[RPBE on r²SCAN geometries] initially clean Si(100)-p(2×2) buckled-dimer surface with F at a coverage of 13.5 × 10¹⁴ cm⁻², one impact of a neutral 25 eV He atom, incident at 0° to the surface normal, trajectory 0.72 Å from F (height 1.0 Å above the top) and 1.81 Å from Si (depth 0.2 Å below the top), 0 K slab (remark: not checked against measurements; one trajectory, not a mean; too near zero to tell its sign): lasting change in total energy on going from the undisturbed target and free incident particle to the relaxed target plus any departed particles at rest = 0.23 eV
[r²SCAN+rVV10 on r²SCAN geometries] bare W(100) surface, one impact of a neutral 25 eV He atom, normal incidence, impact line 1.21 Å from one top W atom and 1.58 Å from another top W atom, slab at 0 K (remark: not checked against measurements; the slab is thin for this impact; one trajectory, not a mean): ΔE_lasting = E(relaxed slab with He) + E(whatever left it, at rest) − E(untouched slab) − E(free He) = 5.80 eV